Calculated properties

When CdAg$_2$SiSe$_3$S (space group Cm) is calculated with r2SCAN+rVV10, the K$_0$ is 55 GPa.
When Sr$_5$Bi$_3$O$_{12}$ (strontium bismuth oxide) (space group P$\bar{1}$) is calculated with r²SCAN, the C$_{11}$ is 177 GPa, the C$_{12}$ is 91.5 GPa, the C$_{13}$ is 68.0 GPa, the C$_{22}$ is 192 GPa, the C$_{23}$ is 66.2 GPa and the C$_{33}$ is 190 GPa.
We ran r²SCAN on Sc$_2$Rh$_5$InGe$_2$ (scandium rhodium indium germanide) (space group P4/mbm) and found that its resistivity–mean free path product along the worst axis is 87.9 ×10⁻¹⁶ Ω m².
When La4FeOS6 (space group Cm) is calculated with HSE, the calculated direct gap E$_g$^dir is 1.95 eV.
When the Mg-Zr compound Mg$_3$Zr$_5$ (space group Pmm2) is calculated with r²SCAN, the K$_0$ is 68 GPa.
When La$_2$Ir$_3$AgGe$_4$ (lanthanum iridium silver germanide) (space group P$\bar{4}$m2) is calculated with r²SCAN, the mean atoms-in-molecules (AIM) basin volume for La is 20.8 Å3, the mean atoms-in-molecules (AIM) basin volume for Ir is 23.1 Å3, the mean atoms-in-molecules (AIM) basin volume for Ag is 18.4 Å3 and the mean atoms-in-molecules (AIM) basin volume for Ge is 15.9 Å3.
We ran r²SCAN on La3B2N5 (space group P21/c) and found that its energy above the ground-state hull is 0.0 meV atom⁻¹, its cohesive energy is 6.39 eV atom⁻¹ and its density is 6.16 g/cm^3. Measurements on La3B2N5 (monoclinic) find a density of 6.162 g/cm³ (X-ray density).
When the Hf-Ta-Zn compound Hf$_2$TaZn (space group P4/mmm) is calculated with r²SCAN, the absorption cross section per unit volume of a small sphere in water from 400 to 700 nm is 15 μm²/μm³ and the absorption cross section per unit volume of a small sphere in water from 700 to 1350 nm is 6.2 μm²/μm³.
We ran HSE on NbIBrCl2 (space group Immm) and found that its calculated direct gap E$_g$^dir is 2.00 eV, its calculated E$_g$ (with SOC) is 1.95 eV and its calculated E$_g$^dir (with SOC) is 1.98 eV.
We ran r²SCAN on Y2MgSnC (space group P4/mmm) and found that its plasma frequency is 1.94 eV, its r.m.s. Fermi speed is 5.80 ×10⁵ m/s, its bulk resistivity × electron mean free path is 77.4 ×10⁻¹⁶ Ω m², its minimum plasma frequency is 1.83 eV, its maximum plasma frequency is 2.15 eV and its best-axis ρλ is 63.8 ×10⁻¹⁶ Ω m².
We ran r2SCAN shifted to the HSE06 gap on InGa2F9 (space group P321) and found that its direct-transition absorption onset at α = 1 × 10⁴ cm⁻¹ is 7.24 eV, its calculated absorption onset energy minus bandgap is 0.33 eV, its direct-transition absorption onset at α = 10 × 10⁴ cm⁻¹ is 7.72 eV, its direct absorption coefficient at 589 nm is 0.00 per μm and its limiting efficiency of a 0.5-micrometre-thick solar cell based on the direct absorption spectrum is 0.0 %.
We ran r²SCAN on Cr3GeC2 (space group P63/mmc) and found that its magnetization is 0.37 T and its spin polarization of the density of states at the Fermi level is -8 %.